Computed values

amorphous SiO2 with 4.1 OH per nm², reaction O-H* + HfCp(OMe)3 → O-Hf(C5H5)(OMe)2* + MeOH (HfCp(OMe)3 = (cyclopentadienyl)trimethoxohafnium) at a full inhibitor layer of acetic acid (bound by AcOH + OH* → C2H3O2* + H2O; 3.4 per nm²), less one molecule per cell,, 1.45 nm² cell, gas at 10 Pa / transition-state theory on rev-vdW-DF2//r²SCAN+rVV10 (remark: not checked against measurements; one patch of a glass that a learned potential made; the slab has a lower form; with estimated vibrations) / log10(net TOF / s⁻¹) at 150 °C, without competing reactions 0.6 / log10(net TOF / s⁻¹) at 250 °C, without competing reactions -0.5 / log10(net TOF / s⁻¹) at 350 °C, without competing reactions -1.2
bare Cu(111), reaction Ru(tmm)(CO)3 → Ru(tmm)(CO)2* + CO* (Ru(tmm)(CO)3 = tricarbonyl(trimethylenemethane)ruthenium) at a full inhibitor layer of trichloro(propyl)silane (bound by Si(nPr)Cl3 → SiC3H7Cl2* + Cl*; 2.0 per nm²), less one molecule per cell,, 1.48 nm² cell, gas at 10 Pa / transition-state theory on rev-vdW-DF2//r²SCAN+rVV10 (remark: not checked against measurements; a higher saddle may lie on the way; the inhibitors move aside, over an unknown barrier; the product can fall back, so it assumes a further step that takes 1 s; with estimated vibrations) / log10(net TOF / s⁻¹) at 150 °C, without competing reactions -2.6 / log10(net TOF / s⁻¹) at 250 °C, without competing reactions -4.6 / log10(net TOF / s⁻¹) at 350 °C, without competing reactions -6.0
clean Mo(110), reaction imidazole → C3H3N2* + H* (by C-H scission), 1.12 nm² cell, gas at 10 Pa / transition-state theory on optB88-vdW//r²SCAN+rVV10 (remark: r2SCAN+rVV10 missed its lab check on sticking probabilities; an upper limit; no saddle was found) / log10(net TOF / s⁻¹) at 150 °C, without competing reactions 4.5 / log10(net TOF / s⁻¹) at 250 °C, without competing reactions 4.4 / log10(net TOF / s⁻¹) at 350 °C, without competing reactions 4.4 / log10(net TOF / s⁻¹) at 450 °C, without competing reactions 4.4
β-Si3N4(0001) with 6.0 OH and 6.0 NH per nm², carrying the product of Mo(CO)6 → Mo(CO)5* + CO, reaction Mo(CO)5* + H2 → Mo(CO)4(H2)* + CO, 1.50 nm² cell, gas at 10 Pa / transition-state theory on optB88-vdW//r²SCAN+rVV10 (remark: not checked against measurements; the ligand could probably leave far faster unaided; the slab has a lower form) / log10(net TOF / s⁻¹) at 150 °C, without competing reactions -7.5 / log10(net TOF / s⁻¹) at 250 °C, without competing reactions -4.9 / log10(net TOF / s⁻¹) at 350 °C, without competing reactions -3.1 / log10(net TOF / s⁻¹) at 450 °C, without competing reactions -1.8
amorphous Al2O3 with 7.2 OH per nm², reaction OH* + FC6H4NH2 → C6H5FN* + H2O, 1.11 nm² cell, gas at 10 Pa / transition-state theory on HSE06-D3(BJ)//r²SCAN+rVV10 (remark: r2SCAN+rVV10 missed its lab check on sticking probabilities; one patch of a glass that a learned potential made; the slab has a lower form) / log10(net TOF / s⁻¹) at 150 °C, without competing reactions -4.7 / log10(net TOF / s⁻¹) at 250 °C, without competing reactions -2.5 / log10(net TOF / s⁻¹) at 350 °C, without competing reactions -2.3 / log10(net TOF / s⁻¹) at 450 °C, without competing reactions -2.3
clean Ru(0001), reaction [C6H15O3Si]* + Hf(NMe2)4 → NMe2* + [C6H15O3Si]Hf(NMe2)3* (Hf(NMe2)4 = tetrakis(dimethylamido)hafnium) at a full inhibitor layer of trimethoxy(propyl)silane (bound by Si(nPr)(OMe)3 → SiC6H15O3* + ½ H2; 1.9 per nm²), 1.57 nm² cell, gas at 10 Pa / transition-state theory on optB88-vdW//r²SCAN+rVV10 (remark: not checked against measurements; an unconfirmed saddle; the product can fall back, so it assumes a further step that takes 1 s; with estimated vibrations) / log10(net TOF / s⁻¹) at 150 °C, without competing reactions -18.7 / log10(net TOF / s⁻¹) at 250 °C, without competing reactions -18.5 / log10(net TOF / s⁻¹) at 350 °C, without competing reactions -18.7
amorphous HfO2 with 6.7 OH per nm², reaction OH* + imidazole → N2C3H3* + H2O, 1.19 nm² cell, gas at 10 Pa / transition-state theory on HSE06-D3(BJ)//r²SCAN+rVV10 (remark: r2SCAN+rVV10 missed its lab check on sticking probabilities; an upper limit; one patch of a glass that a learned potential made; other bonds change too; the product can fall back, so it assumes a further step that takes 1 s; with estimated vibrations) / log10(net TOF / s⁻¹) at 150 °C, without competing reactions -6.2 / log10(net TOF / s⁻¹) at 250 °C, without competing reactions -1.9 / log10(net TOF / s⁻¹) at 350 °C, without competing reactions -0.3 / log10(net TOF / s⁻¹) at 450 °C, without competing reactions 0.3
clean W(110), reaction Mo(NtBu)2(NMe2)2 → Mo(NtBu)(NMe2)2* + NtBu* (Mo(NtBu)2(NMe2)2 = bis(tert-butylimido)bis(dimethylamido)molybdenum) at a full inhibitor layer of butanal (bound by butanal → C4H7O* + ½ H2; 4.0 per nm²), 1.48 nm² cell, gas at 10 Pa / transition-state theory on r²SCAN+rVV10 (remark: not checked against measurements; from a constrained structure, not a true saddle; its electronic state is in doubt; the final products' energy is unknown; with estimated vibrations) / log10(net TOF / s⁻¹) at 150 °C, without competing reactions -77.9 / log10(net TOF / s⁻¹) at 250 °C, without competing reactions -64.3 / log10(net TOF / s⁻¹) at 350 °C, without competing reactions -55.0